Computed values

Within rev-vdW-DF2, Nb-doped Ti(0001) (one substitutional dopant, site 2.2 Å below the surface) (remark: this method missed its lab check on pure metals; magnetic, but relaxed without spin) is found to have an E_sub (Nb replacing Ti, solid Nb and Ti as references) of 0.35 eV.
A Ga atom (bonded to 5 O at 1.86 to 2.04 Å) in amorphous mixed oxide of indium, gallium and zinc in the atomic proportions 3:2:1 (pristine structure from quench run 7) was studied in DFT (r2SCAN) (remark: such values missed their lab check; a learned potential made the glass), where its C_Q (e²qQ/h) of ⁷¹Ga equals 11.8 MHz and its asymmetry parameter of the nuclear quadrupole interaction equals 0.86.
Within harmonic transition-state theory on optB88-vdW//rev-vdW-DF2, the reaction Ru(cyclo[C(CH(CH2)(CH3))CHCHC(CH3)CHCH])(chd)* → Ru(chd)* + cyclo[C(CH(CH2)(CH3))CHCHC(CH3)CHCH]* on Ru(10-15) (chd: 1,3-cyclohexadiene) (remark: the same calculation in rev-vdW-DF2 missed its lab check on barriers; an adsorbate's ring lies on the surface, and has nearly left its metal; the barrier may be too low, as DFT didn't follow the whole path) is found to have a log10 of the rate constant of the forward reaction in s⁻¹ at 200 °C of 12.2, a log10 of the rate constant of the forward reaction in s⁻¹ at 300 °C of 12.3 and a log10 of the rate constant of the forward reaction in s⁻¹ at 400 °C of 12.4.
Within r²SCAN+rVV10, SiMe3Cl adsorbed on bare tetragonal W2N(001), of the β-Mo2N type (coverage 0.68 per nm², reacted: split into SiCH3 (on W), 2 × CH3 (on W) and Cl (on W), 2 Si-C and 1 Si-Cl bonds opened) (remark: this method missed its lab check; the surface is metastable, as it has a lower form; other products may be lower) is found to have a reactive adsorption energy relative to the gas-phase molecule (negative = exothermic) of -3.63 eV.
A substitutional In atom complexed with a substitutional Al atom (In_Si–Al_Si) in c-Si (total magnetic moment 0 μB for q = 0 and 1 μB for q = -1) was studied in HISS (remark: such values missed their lab check), where its relaxation energy in charge state 0, from the equilibrium geometry of charge state -1 equals 0.24 eV, its Huang–Rhys S of the final charge state 0 after a vertical transition at the geometry of charge state -1 equals 13, its effective vibrational energy ħΩ of the charge 0 state along the 0/-1 configuration coordinate equals 19 meV, its relaxation energy in charge state -1, from the equilibrium geometry of charge state 0 equals 0.31 eV, its Huang–Rhys S of the final charge state -1 after a vertical transition at the geometry of charge state 0 equals 12 and its effective vibrational energy ħΩ of the charge -1 state along the 0/-1 configuration coordinate equals 26 meV.
Within r²SCAN ΔSCF on r²SCAN+rVV10 geometries, a C atom (bonded to H and 2 C, and to Si of the surface) of intact adsorbed RuCp2 on bare β-Si3N4(0001) (coverage 0.67 per nm²) (remark: its lab check passed, but had no case like this; the surface is metastable, as it has a lower form; partly dissociated, with a bond stretched by over 18%) is found to have a C 1s binding energy (referenced to the vacuum level of the adsorbate-free surface, calibrated to one measured line) of 289.58 eV.
K migration by the vacancy mechanism in RhAl (Pm-3m) (on Al's site, paired with a vacancy of Al, rich limits set by the pure elements or spontaneous vacancies, ignoring other compounds) was studied in DFT (r2SCAN) (remark: this method missed its lab check; an upper bound; diffusion in real samples may be far faster), where its Rh-rich activation energy for diffusion via equilibrium vacancies equals 2.03 eV and its Al-rich activation energy for diffusion via equilibrium vacancies equals 3.81 eV.
Within HISS, an O vacancy near the interface of Al2O3 on Ga-terminated GaAs(001) (1.3 Å into the amorphous Al2O3 from interface 2, the lower cation-terminated (001) face of GaAs against Al2O3, at a site bonded to 2 Al + 1 Ga) (remark: one site in one model; the same calculation in HSE06 missed its lab check) is found to have a +1/0 CTL relative to the GaAs VBM of 1.03 eV.
Within binary-encounter-Bethe (BEB) theory on G0W0 levels//ωB97X-D3(BJ), gaseous IrCp(CO) (name: carbonyl(cyclopentadienyl)iridium) (remark: not checked against measurements; a ground state's spin is unsure) is found to have a Maxwellian EII rate coefficient at kT_e = 2 eV of 1.4e-15 m³/s, a Maxwellian EII rate coefficient at kT_e = 3 eV of 8e-15 m³/s, a Maxwellian EII rate coefficient at kT_e = 5 eV of 4e-14 m³/s and a Maxwellian EII rate coefficient at kT_e = 10 eV of 1.7e-13 m³/s.
Within DFT (r2SCAN), an O atom (bonded to 1 In, 2 Ga and 1 Zn; 3.34 Å from the defect) at interstitial H (charge -1; as H on metal; nearest metals Zn at 1.7 Å, In at 1.9 Å, Zn at 2.9 Å, Zn at 3.4 Å and Ga at 3.5 Å) in amorphous In-Ga-Zn oxide (In:Ga:Zn = 2:1:3) (remark: not checked against measurements; a learned potential made the glass; usually not the lowest form at this charge; includes a lasting rearrangement of the glass; without the cell's charged background, about 0.2 eV higher per unit of positive charge; with the core hole its sign may differ) is found to have an O 1s binding energy shift without final-state effects, relative to the O average in the defect-free film of 0.23 eV and an initial-state O 1s core-level shift (CLS) from the same atom's binding energy in the pristine structure of -0.05 eV.
Within HISS, a Si-site vacancy complexed with As replacing Si (V_Si–As_Si) in 4H-SiC (on two quasi-cubic Si lattice sites, total spin moment 2 μB in the -1 charge state and 1 μB in the -2 charge state) (remark: the spin is unsure) is found to have a mass-weighted structural difference ΔQ = (Σ m_i ΔR_i²)^½ between charge states -1 and -2 of 0.79 amu^½ Å and a maximum ionic displacement between the -1 and -2 charge states of 0.08 Å.
Within optB88-vdW//rev-vdW-DF2, the reaction SiHCl3* → SiHCl2* + Cl* on Si-terminated PtSi(011) (axes b < a < c) precovered with 3.8 CH2CHCH2 per nm² (1.58 nm² cell) (remark: not checked against measurements) is found to have an energy change of the surface reaction, each species adsorbed on its own of -1.05 eV.
AlH3(N(CH3)3) adsorbed on Al/Ni-terminated NiAl(110) precovered with 2.4 dmap per nm² (1.64 nm² cell, dmap: 1-dimethylamino-2-propoxide) was studied in r²SCAN+rVV10//rev-vdW-DF2 (remark: the same calculation in rev-vdW-DF2 missed its lab check on clean surfaces; the layer has a lower arrangement that the search missed), where its E_ad (negative = bound) equals -2.09 eV.
Within ωB97X-D3(BJ), the TS for the homogeneous vapor-phase exchange of ligands that converts TaBr5 and SiH2I2 into TaBr4I and SiH2BrI (singlet-state reaction) is found to have a Ta-Br distance (breaking bond) of 2.69 Å, a Ta–Br Mayer BO (bond being broken) of 0.58, a Si-I distance (breaking bond) of 2.72 Å, a Si–I Mayer BO (bond being broken) of 0.64, an interatomic distance R(Ta-I) of the incipient bond of 2.81 Å and a Mayer bond order (MBO) of the Ta–I bond being formed of 0.76.
An I atom (in I3Sn; bonded to Sn, and to Zn of the surface; one of 2 alike) of the adsorbed product of the step O-H* + SnI4 → O-SnI3* + HI on hydroxyl-covered wurtzite-type ZnO(0001) bearing 5.6 bridge-bonded OH groups per square nanometer (θ = 0.92 nm⁻²) was studied in HSE06 ΔSCF on r²SCAN+rVV10 geometries (remark: its lab check passed, but had no case like this; the slab has an unscreened polarization field; the slab's own field lowers the top's lines by roughly 0.2 eV against the substrate's; the product may have lower forms), where its I 3d5/2 binding energy (referenced to the vacuum level of the adsorbate-free surface, calibrated to one measured line) equals 623.00 eV.
An O atom (bonded to 2 Ga and 1 Zn at 1.86 to 2.10 Å) in amorphous Ga-Zn-O with Ga:Zn = 1:2 (pristine structure from quench run 6) was studied in DFT (r2SCAN) (remark: such values missed their lab check; a learned potential made the glass), where its NQCC C_Q for ¹⁷O equals 6.22 MHz and its asymmetry parameter of the nuclear quadrupole interaction equals 0.02.